First-principles data

harmonic transition-state theory on RPBE//rev-vdW-DF2 gives the reaction CHCC(O)CHCHCC* → CCCHCHCO* + CHC* on Rh(100) a 200 °C forward rate constant, log10(k/s⁻¹) of 5.3, a 300 °C forward rate constant, log10(k/s⁻¹) of 6.8, a 400 °C forward rate constant, log10(k/s⁻¹) of 7.8 and a log10 of the backward rate constant in site⁻¹ s⁻¹ at 300 °C and unit coverages of 2.5.
HSE06 hybrid DFT gives an N vacancy with 2 H atoms added near the interface between Al2O3 and GaN(0001) (0.9 Å from the Al2O3/N-face GaN(000-1) interface (interface 2), on the GaN side) (remark: one site in one model) a total spin magnetization in charge state +1 of 0.00 μB.
HSE06 hybrid DFT gives Ga on Hf's site next to La on Hf's site in HfZrO4 [Pc] (polar orthorhombic phase, Hf and Zr in alternate (001) planes, charge -1, spin 1/2, about C1 symmetry, nucleus: O with 1 Ga at 1.93 Å, 1 O at 2.09 Å, 1 Zr at 2.13 Å and 1 La at 2.44 Å, 2.09 Å from the atom with the most spin) (remark: this charge is never the stable one; the sign means little, as η is near 1) a nuclear quadrupole coupling constant of ¹⁷O of 6.39 MHz and an electric field gradient asymmetry parameter of 0.91.
r2SCAN+rVV10 predicts that one CH4 molecule in non-crystalline TiSi2O6 (at one cell's bottleneck, in a ring of 4 Ti, 4 Si and 8 O atoms, centred 1.79 Å from the nearest atom of the undisturbed glass, closest contact H to O 2.20 Å, at the transition state) (remark: a learned potential made the glass; bonds of the glass change) has a maximum guest harmonic frequency in the frozen-host approximation of 3260 cm⁻¹, a 2nd highest harmonic vibrational wavenumber of the guest in the rigid glass of 3200 cm⁻¹, a harmonic wavenumber ν̃ of the 3rd highest guest mode in a rigid glass matrix of 3180 cm⁻¹, a harmonic wavenumber ν̃ of the 4th highest guest mode in a rigid glass matrix of 3070 cm⁻¹, a harmonic wavenumber ν̃ of the 5th highest guest mode in a rigid glass matrix of 1600 cm⁻¹ and a harmonic wavenumber ν̃ of the 6th highest guest mode in a rigid glass matrix of 1550 cm⁻¹.
r2SCAN meta-GGA predicts that Cr solute in TaC [Fm-3m] (element-rich limits at μi = μi(pure element) or where a vacancy formation energy reaches zero, other compounds neglected) (remark: not checked against measurements) has a Ta-rich equilibrium activation enthalpy of interstitial diffusion, with its most stable site as the zero of energy of 8.02 eV and a C-rich equilibrium activation enthalpy of interstitial diffusion, with its most stable site as the zero of energy of 8.65 eV.
PBEsol on HSE06 geometries gives a La–C defect pair (La_Hf–C_O) in m-HfO2 (charge +2, spin 1/2, on the O site with 3 Hf at a mean 2.08 Å, about C1 symmetry, nucleus: Hf with 7 O at 2.04 to 2.26 Å and 1 C at 2.47 Å, 2.47 Å from the atom with the most spin) a ∫(ρ↑ − ρ↓) dV over the atom's Voronoi cell of 0.047 electrons.
transition-state theory on r2SCAN+rVV10 gives one triplet O2 molecule in amorphous Al3O3N (at one cell's bottleneck, centred 1.4 Å from the nearest atom of the undisturbed glass, closest contact O to Al 2.03 Å) (remark: not checked against measurements; a learned potential made the glass; bonds of the glass change; the search can miss sites where the gas takes an electron or reacts; for the intact gas, which may also react with the glass; the gas reacts beyond the saddle; the gas is partly an ion, which semilocal DFT favours; some of the gas's spin passes to the glass; uncertain by an order of magnitude or more; a real film may be far more permeable) a log10(P in mol/m/s/Pa) for the given cell, dilute-gas regime, 25 °C of -87.2, a log10(P in mol/m/s/Pa) for the given cell, dilute-gas regime, 200 °C of -60.8 and a log10(P in mol/m/s/Pa) for the given cell, dilute-gas regime, 400 °C of -47.4.
LAK ΔSCF on r2SCAN geometries predicts that a Ga atom (with a share of the trapped electrons; neighbours O at 1.87, 1.89 and 1.91 Å; nearest metal In at 2.67 Å; 1.78 Å from the defect) at an O vacancy (charge 0; the missing O was bonded to 1 In and 2 Ga; nearest metals In at 1.7 Å, Ga at 1.8 Å, Ga at 2.8 Å, Ga at 3.1 Å and In at 3.3 Å) in amorphous indium-gallium oxide (1:2 In:Ga) (remark: not checked against measurements; a learned potential made the glass; includes a lasting rearrangement of the glass) has a Ga 2p core-level shift (CLS) from the mean Ga binding energy in the pristine film of -0.45 eV.
r2SCAN meta-GGA predicts that vanadium diffusing by the vacancy mechanism in Ni3Si [Pm-3m] (occupying the Ni lattice site, associated with a missing Ni atom) has a Bader charge of V in the lowest-energy configuration of 1.09 e, a μ(V) in the lowest-energy state of 1.02 μB, a ground-state relaxation volume of 0.8 Å3, a nearest vanadium-nickel separation in the lowest-energy state of 2.37 angstrom and a nearest vanadium-silicon separation in the lowest-energy state of 2.50 angstrom.
ωB97M-V/SMD//B3LYP-D4 predicts that the aqueous cleavage of the Si-O bond of SiF2-O in the ring SiF2O(SiH2O)3 (a cluster model of SiO2) by H3PO4 (3 further explicit waters, etchant at 1 mol/L, associative path) (remark: this method missed its lab check; a structure keeps a stray imaginary mode) has an electronic energy ΔE of the second TS (transfer of H) measured from the separated reactants of -20.2 kJ/mol.
ωB97M-V/SMD//B3LYP-D4 gives the second transition state in the aqueous cleavage of the Si-Si bond of SiF3-SiF3 (a cluster model of silicon) by F⁻ (3 further explicit waters, etchant at 1 mol/L, associative path; at this point: Si-F forms and 3 H transfers) a Wiberg bond index of the Si–Si bond to the leaving group of 0.78, an IAO charge on the central Si atom of 1.62 e, an IAO charge q(Si) of the leaving atom of 1.51 e and a Wiberg index for the partially formed Si-F bond of 0.17.
HISS predicts that a vacancy–Zn defect pair (v_Ga–Zn_Ga) in InGaZnO4 [P2/m] (no cation disorder, net spin moment per supercell 4 μB in charge state +2 and 3 μB in charge state +1) (remark: the same atoms are lower as another defect; such values missed their lab check) has a Franck–Condon energy EFC in final charge state +2, from the ground-state geometry of initial charge state +1 of 1.02 eV, a dimensionless Huang–Rhys coupling constant S for the defect relaxing in charge state +2 from its charge +1 geometry of 43, an effective phonon energy ħΩ in charge state +2, along the +2/+1 configuration coordinate of 20 meV, a Franck–Condon energy EFC in final charge state +1, from the ground-state geometry of initial charge state +2 of 1.52 eV, a dimensionless Huang–Rhys coupling constant S for the defect relaxing in charge state +1 from its charge +2 geometry of 48 and an effective phonon energy ħΩ in charge state +1, along the +2/+1 configuration coordinate of 29 meV.
r2SCAN ΔSCF on r2SCAN+rVV10 geometries predicts that a C atom (bonded to H, 2 C and Ru; one of 5 alike) of intact adsorbed (2,4-dimethylpentadienyl)(ethylcyclopentadienyl)ruthenium on Ru(0001) slab with an ordered (2×2) overlayer of O adatoms in threefold hcp positions (¼ monolayer) (surface coverage 0.99 nm⁻²) (remark: not checked against measurements) has a core-level C 1s binding-energy shift (relative to C bonded to H, 2 C and Ru in gaseous Ru(EtCp)(dmpd), a mean over 5 such atoms, after adding the adsorbate-free surface's work function) of 0.43 eV, an initial-state part of the C 1s shift (relative to C bonded to H, 2 C and Ru in gaseous Ru(EtCp)(dmpd), a mean over 5 such atoms, after adding the adsorbate-free surface's work function) of 1.96 eV and a final-state (screening) part of the C 1s shift (relative to C bonded to H, 2 C and Ru in gaseous Ru(EtCp)(dmpd), a mean over 5 such atoms, after adding the adsorbate-free surface's work function) of -1.53 eV.
ωB97X-D3(BJ) predicts that the activated complex through which HBr oxidatively adds to RhCl(CO)2 in the gas phase to yield RhHBrCl(CO)2 (singlet reaction channel) has a magnitude of the imaginary wavenumber of 616 cm⁻¹ and a Hirshfeld fragment charge (first reactant) of 0.07 e.
harmonic transition-state theory on r2SCAN+rVV10//rev-vdW-DF2 predicts that the reaction SiH3CH3* → CH3* + SiH3* on Si-terminated NiSi2(111) precovered with 5.2 CH2CHCH2 per nm² (1.15 nm² cell) (remark: the same calculation in rev-vdW-DF2 missed its lab check on clean surfaces' barriers; the surface itself rearranges; the layer has a lower arrangement that the search missed; the barrier may be too high, as the path starts above the reactants' lowest state; the layer rearranges into a higher form than its reference, and a lower one may exist; the search may have missed a lower arrangement of the layer) has a 200 °C forward rate constant, log10(k/s⁻¹) of -23.7, a 300 °C forward rate constant, log10(k/s⁻¹) of -17.8, a 400 °C forward rate constant, log10(k/s⁻¹) of -13.6 and a log10 of the backward rate constant in site⁻¹ s⁻¹ at 300 °C and unit coverages of -16.4.
rev-vdW-DF2 predicts that HCO(ads) → CO(ads) + H(ads) on Al/Cu-terminated η2-CuAl(001) in the b < c < a axis setting (remark: this method missed its lab check) has an ETS − EIS, with the adsorbed reactant as initial state of 0.85 eV.